Calculated properties

ferroelectric orthorhombic ZrO2(100) with a cubic CaTe(100) overlayer by r²SCAN+rVV10 with HSE06 band edges => valence offset (film less substrate) 3.43 eV, conduction offset (film less substrate) -0.0484 eV
hexagonal Ru(10-10) on orthorhombic MoP2(010) by r²SCAN+rVV10 => work of separation 3.66 J/m², shortest distance across 2.19 Å, contact potential -0.0187 eV